| Formula | Symmetry | Case | Theory | Remark | Result | experiment |
|---|---|---|---|---|---|---|
| BaMg2Sb2 | I4/mmm | - | PET-OMAD-S (machine-learned potential) | - | c44 10.24 GPa; Poisson's ratio (Hill) 0.291; longitudinal acoustic velocity (polycrystalline average) 3.483 km/s; transverse wave speed cT in a polycrystalline solid 1.891 km/s; elastic Debye temperature θD 202.6 K | - |
| InGaS2 | R3m | - | TASK | - | harmonic average of the effective mass of holes over crystal directions 0.649 mₑ | - |
| LaSb2O4Cl | P4/mmm | - | PET-OMat-S+D3(BJ) (machine-learned potential) | without LO-TO splitting | maximum zone-center phonon frequency (no LO-TO splitting) 528 1/cm | - |
| KLi2P | Pmmn | - | DFT-r2SCAN | - | V/N 21.5 Å³/atom | - |
| Cd2Zn4TeSSe4 | P1 | - | DFT-PBEsol | - | density ρ 5.448 g/cm^3; average nearest-neighbor distance ⟨dNN⟩ 2.443 Å; a 7.104 Å; unit cell dimension b 7.112 Å; unit-cell edge length c 7.117 Å; mean interatomic distance between sulfur and its 4 nearest neighbouring atoms 2.404 Å | - |
| KNbS3 | Amm2 | - | DFT-r2SCAN | doubtful: it relaxed to a cell whose proportions differ from the given one's by over 8% | E_f -1.21 eV atom⁻¹ | - |
| YGaO2S | P4mm | - | DFT-HSE06 | - | calculated Eg^dir 3.258 eV; G_VRH 60.19 GPa; Young's modulus (Voigt–Reuss–Hill average) 154.1 GPa; c11 214.0 GPa; c12 108.2 GPa; c13 57.83 GPa | - |
| RhPt2Sn | P4/mmm | -2.4% uniaxial strain along [110] | r2SCAN-L | - | DOS near EF (about ±0.2 eV) 0.715 states/eV per atom; average vF 2.922 10⁵ m/s | - |
| Fe7Pd | Im-3m | - | v2-sregTM | - | DOS near EF (about ±0.2 eV) 0.586 states/eV per atom; spin polarization near EF -50.13 %; largest atomic spin magnetic moment 2.747 μ_B | - |
| LaAl3 | Pmmn | - | DFT-r2SCAN | - | electron-phonon resistivity at 300 K 30.7 uOhm cm | - |
| InGaP2 | P3m1 | -2.25% uniaxial strain along [1-100], other dimensions held | GFN1-xTB (tight binding) | - | E_strain 4.538 meV atom⁻¹; uniaxial stress σ (positive in tension) -2.721 GPa | - |
| Al2SiS | I-42d | - | DFT-r2SCAN | - | electron effective mass m* 0.34 mₑ | - |
| perovskite KZnF3 | Pm-3m | +3% biaxial strain in the (001) plane | PET-OMAD-S (machine-learned potential) | - | E_strain 9.869 meV atom⁻¹; avg. in-plane stress (+ = tension) 3.706 GPa | - |
| ZnAlSiN3 | P21 | - | DFT-PBEsol | - | calculated Eg^dir 3.736 eV | - |
| ZnTe | R3m | - | DFT-r2SCAN | - | static k value 10.3 | ZnTe (zincblende, F-43m): static permittivity = 10.38 |
| InSbTe3 | P21/m | on the lattice of BiSbTe3 | DFT-HSE06 | doubtful | calculated Eg^dir 0.893 eV | - |
| HfPtNiGa | P-6m2 | - | DFT-PBEsol | - | V/N 15.5 Å³/atom | - |
| orthorhombic TaNi3 | - | - | DFT-HSE06 | - | calculated band gap Eg 0.00 eV | - |
| GaAl2BP4 | R3m | - | optB86b-vdW | doubtful: it includes the strain energy of another functional's geometry | E_f -0.35 eV atom⁻¹ | - |
| TiZrC | P3m1 | - | DFT-r2SCAN | without LO-TO splitting | maximum zone-center phonon frequency (no LO-TO splitting) 575 1/cm | - |
| MgAuZn2 | P4/mmm | - | DFT-PBEsol | - | V/N 15.7 Å³/atom | - |
| TiVSi2 | Pmn21 | - | DFT (LDA) | - | DOS near EF (about ±0.2 eV) 0.663 states/eV per atom | - |
| Hf2Nb5VS12 | P1 | - | DFT-HSE06 | - | calculated band gap Eg 1.22 eV | - |
| RbInO2 | R-3m | uniaxial strain ε = +3% along [0001] | r2SCAN+rVV10 | - | V/N 15.7 Å³/atom | - |